Simulation summary

atomic O adsorbed on fluorinated α-Al2O3(0001), with 15.3 bridging F per nm², surface concentration 0.73E14 cm-2 by rev-vdW-DF2//r2SCAN+rVV10 (remark: not checked against measurements; at best metastable, as a reacted form is lower in r2SCAN+rVV10) -> energy of adsorption, negative when adsorption is favorable -0.08 eV, E_ads (vs. ½ O2) 3.00 eV
Ge [Fd-3m], recoiling Ge atom, bonded to 4 Ge, 144-atom cell at 0 K, kicked along [-1 -0.48 0.9], 16° from pointing at a bonded neighbour, on a line that passes 0.7 Å from the Ge atom 2.4 Å ahead, one trajectory after a recoil of 13.1 eV by r2SCAN molecular dynamics -> recoil atom displacement after 6.87 fs 0.40 Å, recoil atom displacement after 8.87 fs 0.51 Å, recoil atom displacement after 13.22 fs 0.73 Å, recoil atom displacement after 18.67 fs 0.93 Å, recoil atom displacement after 28.16 fs 1.09 Å, recoil atom displacement after 40.74 fs 1.19 Å
gallium nitride (GaN), vacancy–vacancy complex (VGa–VN), charge +3, spin 3/2, about Cs symmetry, nucleus: Ga with 4 N at 1.93 to 1.95 Å, 1.94 Å from the atom with the most spin, mean of 2 alike by DD-PBE0 on HSE06 geometries (remark: a state with opposed spins is lower; the ground state is unsure) -> ⁶⁹Ga quadrupolar coupling constant CQ 12.7 MHz, N↑ − N↓ in the atom's Voronoi cell -0.004 electrons
amorphous InGaZnO4 of low density (4.75 g/cm³), O atom (bonded to 1 In, 1 Ga and 1 Zn; 2.80 Å from the defect) at interstitial H (charge -1; as a hydroxyl; nearest metals Zn at 2.5 Å, Zn at 2.5 Å, Zn at 3.2 Å, Ga at 3.6 Å and In at 3.6 Å) by LAK on r2SCAN geometries (remark: such values missed their lab check; a learned potential made the glass; metals trap two of the electrons, and in HSE06 such forms are almost never as stable as charge +1) -> ¹⁷O quadrupolar coupling constant C_Q 3.57 MHz